TaRuCu (space group I4mm) by DFT-PBEsol -> compression modulus 234 GPa
Y3Ag2Al (space group P-3m1, trigonal) by PET-OMAD-S (machine-learned potential) -> compression modulus 67 GPa
Mn2InAl (space group P4/mmm) by DFT-HSE06 (remark: doubtful) -> compression modulus 63 GPa
NbZrTa2Si2 (space group I4mm) by DFT-PBEsol -> compression modulus 182 GPa
Zn3Al (space group Pm-3m, cubic) by DFT-PBEsol -> compression modulus 86 GPa
TaNb7 (space group P4/mmm, tetragonal) by DFT-PBEsol -> compression modulus 185 GPa
ZrPt2 (space group I4/mmm, tetragonal) by PET-OMat-S (machine-learned potential) -> compression modulus 180 GPa
BiSbS2Te (space group Cm, monoclinic) by PET-OMAD-S+D3(BJ) (machine-learned potential) -> compression modulus 47 GPa